First-principles data

Compound & Symmetry & System & Method & Cleavage energy [meV/Å²] & Tensile surface stress averaged over directions [N/m] \\
\hline
(0001) InSb$_2$Se$_3$ surface & P$\bar{3}$m1, no. 164 & Se-terminated, with In beneath & r2SCAN+rVV10 & 17.8 & 0.2 \\
(001) B$_2$S$_2$O$_9$ surface & C2, no. 5 & O-terminated, with SO beneath & r2SCAN+rVV10 & 15.6 & 0.2 \\
(0001) Ge$_2$Se$_3$ surface & R$\bar{3}$m, no. 166 & Se-terminated, with Ge beneath & r2SCAN+rVV10 & 22.0 & 0.0 \\
(0001) MgAl$_2$Se$_4$ surface & R$\bar{3}$m, no. 166 & Se-terminated, with Al beneath & r2SCAN+rVV10 & 14.9 & 0.1 \\
(100) InTeI surface & P2$_1$/c, no. 14 & I-terminated, with Te beneath & r2SCAN+rVV10 & 13.8 & 0.0 \\
1T-PtSe2 & P-3m1 & (0001) surface, ending in Se over Pt & r2SCAN+rVV10 & 25.1 & 0.8 \\
(20$\bar{1}$) Cr$_2$TiTe$_6$ surface & C2/m, no. 12 & terminated by 2 Te, with Te beneath & r2SCAN+rVV10 & 24.5 & 0.4 \\
(20$\bar{1}$) 1T'-TaTe$_2$ surface & C2/m, no. 12 & Te-terminated, with Te and Te beneath & r2SCAN+rVV10 & 27.1 & 0.5 \\
(010) BN surface & Fmm2, no. 42 & BN-terminated, with BN beneath & r2SCAN+rVV10 & 24.6 & 0.0 \\
(001) LaScC surface & Pmmn, no. 59 & La-terminated, with C beneath & r2SCAN+rVV10 & 70.7 & 0.9 \\
(010) MoO$_3$ surface & Cmcm, no. 63 & O-terminated, with Mo beneath & r2SCAN+rVV10 & 24.6 & 0.4 \\
(0001) BiSb$_3$Te$_6$ surface & R$\bar{3}$m, no. 166 & terminated by 4 Te, with BiSb$_3$ beneath & r2SCAN+rVV10 & 20.5 & 0.2 \\
(100) HfTiS$_4$ surface & C2/m, no. 12 & terminated by 2 S, with HfTi beneath & r2SCAN+rVV10 & 21.1 & 0.0 \\
CuTe2I & P21/c & (001) surface, ending in I over 2 Te & r2SCAN+rVV10 & 22.0 & 0.1 \\
Ta2Se & P4/nmm & (001) surface, ending in Se over Ta & r2SCAN+rVV10 & 34.2 & 0.2 \\
HfW2O8 & P-3m1 & (0001) surface, ending in O over W & r2SCAN+rVV10 & 36.5 & 0.1 \\
(001) Ba$_2$Zn surface & I4/mmm, no. 139 & Ba-terminated, with Zn beneath & r2SCAN+rVV10 & 41.7 & 0.3 \\
(010) SnO surface & Pca2$_1$, no. 29 & Sn-terminated, with O beneath & r2SCAN+rVV10 & 25.0 & -0.1 \\
(100) AgAuCl$_4$ surface & C2/c, no. 15 & Cl-terminated, with Cl and AgAu beneath & r2SCAN+rVV10 & 16.1 & 0.0 \\
WMo2O8 & P-3m1 & (0001) surface, ending in O over Mo & r2SCAN+rVV10 & 37.7 & -0.3 \\